First-principles data

Calculations on LiMgPdAu [F-43m] with DFT (PBEsol) (remark: doubtful) yield a lowest optical phonon frequency at Γ (imaginary shown as negative) of 138.0 cm^-1. With DFT (PBE), we obtain for a sheet of InSe a lowest optical phonon frequency at Γ (imaginary shown as negative) of 36.73 cm^-1. With DFT (r2SCAN), we obtain for rhombohedral Sb [R-3m] (+2% uniaxial strain along [11-20]) a lowest optical phonon frequency at Γ (imaginary shown as negative) of 98.00 cm^-1. Calculations on rutile MgF2 ((001) biaxial strain, ε = -2.4%) with DFT (PBEsol) yield a lowest optical phonon frequency at Γ (imaginary shown as negative) of 60.27 cm^-1, an average ε∞ of 2.052, a directionally averaged long-wavelength refractive index of 1.432 and a birefringence n∥ − n⊥ relative to the optic axis of 0.014. Experimentally, unstrained MgF2 (P42/mnm) has a refractive index of 1.378 (293 K) and a size of the birefringence of 0.012 (single crystal, at 589.3 nm). Experimentally, unstrained MgF2 (rutile, P42/mnm) has an electronic permittivity of 1.9. Calculations on tetragonal NbNiSi2 [I-4m2] with PET-OMat-S (machine-learned potential) yield a lowest optical phonon frequency at Γ (imaginary shown as negative) of -153.8 cm^-1. Calculations on tetragonal ordered Si0.5Ge0.5 [I-4m2] with DFT (PBE) yield a lowest optical phonon frequency at Γ (imaginary shown as negative) of 90.84 cm^-1. With SevenNet-0+D3(BJ) (machine-learned potential), we obtain for Ga4PSb3 [P-4m2] (on the lattice of In4PSb3) a lowest optical phonon frequency at Γ (imaginary shown as negative) of 44.00 cm^-1. With DFT (PBE), we obtain for trigonal YGaN2 [P3m1] a lowest optical phonon frequency at Γ (imaginary shown as negative) of 118.2 cm^-1. Calculations on nitratine (NaNO3) [R-3c] (at 6 GPa) with DFT (PBE) (remark: doubtful) yield a lowest optical phonon frequency at Γ (imaginary shown as negative) of 34.11 cm^-1. Calculations on rhombohedral ordered Sc0.5Ga0.5N [R-3m] with DFT (PBEsol) yield a lowest optical phonon frequency at Γ (imaginary shown as negative) of 135.5 cm^-1. With DFT (PBE), we obtain for orthorhombic Ta2ZnSn [Pmmm] ((001) biaxial strain, ε = +1.6%) a lowest optical phonon frequency at Γ (imaginary shown as negative) of -59.72 cm^-1. Calculations on rhombohedral GeCdZn4O6 [R3] with CHGNet 0.3.0 (machine-learned potential) yield a lowest optical phonon frequency at Γ (imaginary shown as negative) of 53.60 cm^-1. With DFT-LDA, we obtain for HgBa2CuO4 [P4/mmm] (-3% biaxial strain in the (001) plane) a lowest optical phonon frequency at Γ (imaginary shown as negative) of 66.17 cm^-1. Calculations on tetragonal YBi2Pb [P4/mmm] with DFT (PBEsol) yield a lowest optical phonon frequency at Γ (imaginary shown as negative) of 51.05 cm^-1. Calculations on AuScSe2 [P3m1] with PET-MAD-S 1.6 (machine-learned potential) yield a lowest optical phonon frequency at Γ (imaginary shown as negative) of 71.85 cm^-1. With CHGNet 0.3.0 (machine-learned potential), we obtain for NbAs [I41md] (-1.2% biaxial strain in the (001) plane) a lowest optical phonon frequency at Γ (imaginary shown as negative) of 81.07 cm^-1. Calculations on CdFeC2O6 [R-3] with PET-OMat-S (machine-learned potential) yield a lowest optical phonon frequency at Γ (imaginary shown as negative) of 121.6 cm^-1. With DFT (r2SCAN), we obtain for monoclinic Y2ScInN4 [Cm] ((001) biaxial strain, ε = +1%) a lowest optical phonon frequency at Γ (imaginary shown as negative) of 101.4 cm^-1, an average ε∞ of 8.304 and a directionally averaged long-wavelength refractive index of 2.882. With SevenNet-l3i5 (machine-learned potential), we obtain for chalcopyrite LiInTe2 [I-42d] (+4.5% biaxial strain in the (001) plane, other dimensions held) a lowest optical phonon frequency at Γ (imaginary shown as negative) of 44.32 cm^-1. Calculations on hexagonal-diamond Ge [P63/mmc] (-2.25% [11-20] uniaxial strain) with GFN1-xTB (tight binding) yield a lowest optical phonon frequency at Γ (imaginary shown as negative) of 47.56 cm^-1. Calculations on cubic Ti3InN4 [Pm-3m] with PET-MAD-S 1.6 (machine-learned potential) yield a lowest optical phonon frequency at Γ (imaginary shown as negative) of 143.4 cm^-1. With DFT (PBEsol), we obtain for rock-salt CsCl [Fm-3m] (-1% [110] uniaxial strain) a lowest optical phonon frequency at Γ (imaginary shown as negative) of 96.98 cm^-1 and an average ε∞ of 2.509. In the lab, unstrained CsCl (Pm-3m) shows an electronic permittivity of 2.6 (square of refractive index). With PBE+D3, we obtain for tetragonal BaAl4 [I4/mmm] ((001) biaxial strain, ε = +1.5%) a lowest optical phonon frequency at Γ (imaginary shown as negative) of 68.43 cm^-1. Calculations on hexagonal Pd2RuIrGe2 [P-6m2] with SevenNet-l3i5 (machine-learned potential) yield a lowest optical phonon frequency at Γ (imaginary shown as negative) of 38.11 cm^-1. With DFT (r2SCAN), we obtain for tetragonal Ga4PAsSb2 [I-4] a lowest optical phonon frequency at Γ (imaginary shown as negative) of 70.27 cm^-1. With PET-OMat-S (machine-learned potential), we obtain for orthorhombic Ru7Co [Amm2] a lowest optical phonon frequency at Γ (imaginary shown as negative) of 129.7 cm^-1. Calculations on hexagonal close-packed Rh with DFT-LDA yield a lowest optical phonon frequency at Γ (imaginary shown as negative) of 160.1 cm^-1. Calculations on trigonal BeZnO2 [P3m1] ((0001) biaxial strain, ε = +0.75%) with DFT (PBE) yield a lowest optical phonon frequency at Γ (imaginary shown as negative) of 179.4 cm^-1, an average ε∞ of 3.837, a directionally averaged long-wavelength refractive index of 1.959 and a birefringence n∥ − n⊥ relative to the optic axis of 0.046. Calculations on trigonal Hf3Nb3C4 [P3m1] with PET-OMAD-S (machine-learned potential) yield a lowest optical phonon frequency at Γ (imaginary shown as negative) of -37.44 cm^-1. With DFT (PBEsol), we obtain for antifluorite Be2C ((110) biaxial strain, ε = +0.8%) a lowest optical phonon frequency at Γ (imaginary shown as negative) of 621.1 cm^-1, an average ε∞ of 7.041 and a directionally averaged long-wavelength refractive index of 2.654. Measurements on unstrained Be2C (Fm-3m) find a refractive index of 2.635. With DFT (PBEsol), we obtain for trigonal Ga2AlAsSb2 [P3m1] (+1.5% (0001) biaxial strain, out-of-plane dimension fixed) a lowest optical phonon frequency at Γ (imaginary shown as negative) of 41.89 cm^-1. With DFT (PBEsol), we obtain for rhombohedral RbIF2 [R-3m] a lowest optical phonon frequency at Γ (imaginary shown as negative) of -31.83 cm^-1.